Calculated properties

reduced-density amorphous InGaZnO4 (ρ = 5.24 g cm⁻³), O atom (bonded to 2 Ga and 1 Zn; 3.72 Å from the defect) at interstitial H (charge +1; as a hydroxyl; nearest metals In at 2.6 Å, Zn at 2.7 Å, Zn at 2.7 Å, Zn at 2.7 Å and Ga at 3.3 Å); HSE06 on r2SCAN geometries (remark: such values missed their lab check; a learned potential made the glass); ¹⁷O quadrupole coupling constant (C_Q): 5.60 MHz